{"compound": "CaGePtSi₂", "space_group": "No. 107", "system": "(100) surface plane, 6.4 Å thick film", "method": "DFT (LDA)", "remark": "doubtful", "mean density of states in a window of roughly ±0.2 eV centred on EF [states/eV per atom]": 0.524}
{"compound": "Ti2Nb2C3N", "space_group": "R-3m", "system": "(11-20) surface, 7.7 Å film", "method": "vdW-DF3-opt2", "mean density of states in a window of roughly ±0.2 eV centred on EF [states/eV per atom]": 0.395}
{"compound": "IrMnTiZn", "system": "(110) thin film, ca. 8 Å thick, outermost titanium exchanged for tantalum", "method": "DFT-PBEsol", "mean density of states in a window of roughly ±0.2 eV centred on EF [states/eV per atom]": 0.756, "spin polarization around the Fermi energy [%]": -56.27, "maximum local spin moment [μB]": 3.252}
{"compound": "Fe2IrAl3", "space_group": "P4/mmm", "method": "DFT-HSE06", "mean density of states in a window of roughly ±0.2 eV centred on EF [states/eV per atom]": 0.170, "spin polarization around the Fermi energy [%]": -3.80, "maximum local spin moment [μB]": 2.522}
{"compound": "AgAu₃Sn", "space_group": "No. 15", "method": "HISS", "mean density of states in a window of roughly ±0.2 eV centred on EF [states/eV per atom]": 0.212}
{"compound": "B₂Ir₃", "space_group": "No. 43", "system": "(010) surface plane, 6.0 Å thick film", "method": "DFT-PBEsol", "mean density of states in a window of roughly ±0.2 eV centred on EF [states/eV per atom]": 0.848}
{"compound": "AlGaLaPd", "space_group": "No. 160", "system": "(11-20) surface plane, 8.5 Å thick film", "method": "DFT-r2SCAN", "mean density of states in a window of roughly ±0.2 eV centred on EF [states/eV per atom]": 0.724}
{"compound": "Rh₂Sn₃", "space_group": "No. 194", "system": "(11-20) surface plane, 6.3 Å thick film", "method": "DFT-PBEsol", "mean density of states in a window of roughly ±0.2 eV centred on EF [states/eV per atom]": 0.655}
{"compound": "Co₄Ge₆Sr", "system": "(001) thin film, thickness ≈ 8 Å, indices referred to the ordered cell, Sn substituted for the outermost Ge", "method": "vdW-DF-C09", "mean density of states in a window of roughly ±0.2 eV centred on EF [states/eV per atom]": 0.509}
{"compound": "discandium carbide (Sc₂C)", "space_group": "No. 166", "system": "(11-20) surface plane, 13.2 Å thick film", "method": "DFT-r2SCAN", "mean density of states in a window of roughly ±0.2 eV centred on EF [states/eV per atom]": 0.680}
{"compound": "titanium ditelluride (TiTe₂)", "space_group": "No. 186", "method": "DFT-r2SCAN", "mean density of states in a window of roughly ±0.2 eV centred on EF [states/eV per atom]": 0.433}
{"compound": "Co₃La₃Sb", "space_group": "No. 176", "system": "(0001) surface plane, 8.5 Å thick film", "method": "DFT-r2SCAN", "mean density of states in a window of roughly ±0.2 eV centred on EF [states/eV per atom]": 0.557, "spin polarization around the Fermi energy [%]": -24.86, "maximum local spin moment [μB]": 0.590}